crystal, symmetry, functional, result
Cs₃S₈Sc₃Zr, R-3m, r2SCAN+rVV10, energy above the hull (EAH) 10 meV per atom; atomisation energy per atom 5.05 eV/atom; ρ_calc 3.65 g/cm3
BrCoLi₅N₂, P4/mmm, DFT (r2SCAN), effective mass of electrons 2.30 mₑ